Computed values

With r²SCAN, we obtain for the (102) surface of AlTi2AsO8 (I-42d) a surface energy γ of 1.12 J/m2. Calculations on Ga3Mo4Se11 (P321) with r2SCAN+rVV10 yield a net magnetization of 0.00 μB per atom. Calculations on Be2Ir (Cmcm) with r2SCAN+rVV10 yield a plasma frequency ω_p along a of 4.60 eV, a b-axis plasma frequency of 4.57 eV, an intraband plasma frequency for c-axis polarisation of 7.77 eV and a max. eigenvalue of the ω_p tensor of 7.77 eV. Calculations on Ag3CuMg4Sb4 (I-4m2) (temperature: 300) with Boltzmann equation in the hybrid HSE06 (remark: k-mesh untested) yield a mean phonon thermal conductivity at room temperature from Boltzmann transport with the HSE06 hybrid functional of 0.66 W/(m K), a LTC in the most thermally resistive direction at room temperature from the phonon Boltzmann equation at the HSE06 level of 0.63 W/(m K) and a HSE06 Boltzmann-transport lattice thermal conductivity anisotropy (highest/lowest direction) at room temperature of 1.14. With r²SCAN, we obtain for the (10-11) surface of Ca3Rh5In (P-3m1) a work function of 2.70 eV. Calculations on BiY2Ca7LiS4F16 (Cmcm) with r2SCAN+rVV10 yield a crystallographic density D_x of 4.01 g/cc, an energy relative to competing phases of 19 meV atom⁻¹ and an E_coh of 5.42 eV per atom. With r²SCAN, we obtain for HfNiGa (P-62m) an E_form of -0.67 eV per atom. With perturbation theory (r2SCAN), we obtain for Sn2PbTeSe2 (Pnma) (temperature: 600, bands: hse06, carriers: electrons, doping: 19) a high-frequency dielectric constant ε_∞ used in the AMSET calculation of 17.4. With HSE06, we obtain for K2InHf2O2N3 (R-3m) an E_form of -1.51 eV per atom. With r²SCAN, we obtain for Pt2CaO4 (P42/mmc) a K_0 of 93 GPa. With r²SCAN, we obtain for ordered Sn0.875Ge0.125O2 (Immm) a K_0 of 210 GPa. Calculations on BaRb5CsSi8O20 (Cm) with r²SCAN yield an E_form of -2.78 eV per atom.